Calculated properties

We ran r²SCAN on InTe2 (No. 12) (remark: doubtful: it relaxed to a cell whose proportions differ from the given one's by over 8%) and found that its calculated bandgap is 0.0 eV.
When SiBr4 (No. 217) is calculated with HSE06+D3, the calculated bandgap is 5.6 eV.